First-principles data

[PBEsol] α-cristobalite SiO2(101) with 4.9 single silanols per nm², band of the skeletal bend at Mo bonded to three N and O (mixed with the skeletal bend at C bonded to three C and N; the lower in wavenumber of 2 such; 2 modes per cell) at the reacting site after the step O-H* + Mo(NtBu)2(NMe2)2 → O-Mo(NtBu)2(NMe2)* + HNMe2, 1.6 nm² cell (remark: not checked against measurements; the product may have lower forms; less sure, as it couples to atoms that were held): infrared intensity per cell for polarization perpendicular to the surface = 13 km/mol
[r2SCAN+rVV10] Cl-terminated Si(001)-(2×1), band of the symmetric Ge-H stretch of GeH3 bonded to Ge (one mode per cell) at the reacting site after the step GeH4(g) + Cl* → GeH3* + HCl(g) (at a surface Ge atom next to Si), 2.4 nm² cell (remark: not checked against measurements; this method's intensities are noisy on Si and Ge, and weak ones by twofold or more; the product may have lower forms): infrared intensity per cell for polarization perpendicular to the surface = 16 km/mol
[rev-vdW-DF2] β-Si3N4(0001) with 6.0 NH2 and 6.0 NH per nm², band of the symmetric Si-C stretch of CH3 bonded to Si (mixed with the rock of CH3 bonded to Si; 2 modes per cell) at the reacting site after the step N-H* + SiMe3(NMe2) → N-SiMe2(NMe2)* + CH4, 1.5 nm² cell (remark: not checked against measurements; the product may have lower forms): infrared intensity per cell for polarization perpendicular to the surface = 4.4 km/mol
[PBEsol] amorphous Al2O3 with a surface OH density of 7.2 nm⁻², band of the bend of OH bonded to two Al (the highest in wavenumber of 6 such; one mode per cell), 1.1 nm² cell (remark: not checked against measurements; one small patch, and a learned potential made the glass): infrared intensity per cell for polarization perpendicular to the surface = 33 km/mol